Simulation summary

crystal  symmetry  case  theory  remark  work function [eV]  measured
L12 TaCo3  Pm-3m  (311) surface, 6.5 Å film  r2SCAN  -  4.3  -
L12 PtNi₃ (311) surface  -  5.4 Å film  PBEsol  -  4.9  -
CdO  -  (10-10)-cut slab, about 13 Å thick, with S for the outermost O  optB86b-vdW  -  5.6  -
rhombohedral NiAl₆ (0001) surface  #148  11.2 Å film  PBEsol  -  4.0  -
Cu3Ge  P63/mmc  (10-10) surface, 13.6 Å film  vdW-DF2  -  4.8  Cu3Ge (Pmmn): work function 4.47 eV (epitaxial film on sapphire, average value, Kelvin probe force microscopy)
orthorhombic Fe₄PdNi₅ (110) surface  #47  4.1 Å film  PBEsol  -  5.0  -
monoclinic PdNiAu₂Sn₆ (010) surface  #14  12.8 Å film  PBEsol  -  4.3  -
tetragonal Y₂Sc₃ (110) surface  #139  4.8 Å film  r2SCAN  -  2.7  -
orthorhombic EuCrO₃ (001) surface  -  8.0 Å film  PBEsol  not the ground state; doubtful: a label or description may not fit the structure that was computed  4.3  -
Mg2Zr2Zn  -  (001) film, about 10 Å thick (on the ordered crystal's own axes), with In for the outermost Mg  HISS+SOC  -  3.8  -
V4ZnGeC2  P-6m2  (11-20) surface, 4.4 Å film  PBEsol  -  4.1  -
orthorhombic TaIr (001) surface  #51  4.8 Å film  HSE06  -  4.6  -